DFT results

Calculations on an O atom (bonded to 3 Ga at 1.86 to 1.90 Å) (the highest in coupling of 4 such) in amorphous-phase Ga2O3 (non-defective cell, melt-quench realization 7) with r2SCAN (remark: such values missed their lab check; a learned potential made the glass) yield a C_Q (e²qQ/h) of ¹⁷O of 6.74 MHz and an EFG tensor asymmetry of 0.30.
With LAK on r²SCAN geometries, we obtain for an O atom (bonded to 1 Ga and 2 Zn; 2.96 Å from the defect) at interstitial H (charge -1; as a hydroxyl; nearest metals Ga at 2.5 Å, Zn at 2.6 Å, Ga at 2.7 Å, Zn at 2.7 Å and Zn at 2.9 Å) in amorphous gallium zinc oxide with an atomic Ga:Zn ratio of 2:1 (remark: such values missed their lab check; a learned potential made the glass; metals trap two of the electrons; includes a lasting rearrangement of the glass) a C_Q (e²qQ/h) of ¹⁷O of 4.58 MHz.